DFT results

compound & space group & system & expt. & theory & remark & result \\
\hline
CsCl-type NiAl & - & Pd-for-Al substitution (PdAl), substituted fraction x = 1/16 & - & r2SCAN meta-GGA & - & lattice constant a 2.867 Å; mean distance from the doped site to its 8 nearest neighbours 2.577 Å; change in volume per atom 0.674 % \\
tetragonal VMn$_5$Ga$_4$(110) surface & P4/mmm, tetragonal & t$_{film}$ = 6.0 Å & - & GGA-PBEsol & doubtful & density of states within about 0.2 eV of the Fermi level 0.766 states/eV per atom; spin polarisation near the Fermi level -28.93 %; largest spin moment on one atom 3.164 μB \\
CuSbF6 & P-31c & Zn substituting for Cu, 1 in 6 & - & r2SCAN meta-GGA & - & density of states within about 0.4 eV of the Fermi level 0.149 states/eV per atom \\
MgWO4 & I41/a & - & MgWO4 (wolframite, P2/c): band gap = 4.06 eV (direct, optical absorption) & GGA-PBEsol & - & theoretical band gap 2.88 eV \\
orthorhombic SrSn$_2$Te$_3$(010) surface & Immm, orthorhombic & t$_{film}$ = 9.6 Å & - & HSE06 hybrid DFT & - & surface energy 0.25 J/m2 \\
rhombohedral CoAuSn$_6$(10$\bar{1}$0) surface & R$\bar{3}$, rhombohedral & t$_{film}$ = 9.1 Å & - & HSEsol & doubtful & density of states within about 0.2 eV of the Fermi level 0.340 states/eV per atom \\
monoclinic Zr$_2$TiC$_2$(010) surface & C2/m, monoclinic & t$_{film}$ = 9.3 Å & - & HSE12s & - & theoretical band gap 0.00 eV \\
TiVNi2Ge4 & I4/mmm & - & - & AM05 & - & theoretical band gap 0.00 eV \\
Ba2Au4In3Sb & C222 & - & - & HSE06 hybrid DFT & - & density of states within about 0.4 eV of the Fermi level 0.455 states/eV per atom \\
tetragonal Sr$_2$Pt$_4$Zn$_3$In & P$\bar{4}$m2, tetragonal & Tl-for-In substitution (TlIn), substituted fraction x = 1/4 & - & optB86b-vdW & - & density of states within about 0.4 eV of the Fermi level 0.362 states/eV per atom \\
Ba2MgZn3Al4 & P-4m2 & neutral Zn vacancy (5-fold site), 30-atom cell & - & GGA-PBEsol & - & density of states within about 0.4 eV of the Fermi level 0.543 states/eV per atom \\
Nb5W3 & P4/mmm & (110) surface, 11.4 Å film & - & GGA-PBEsol & - & work function 4.65 eV \\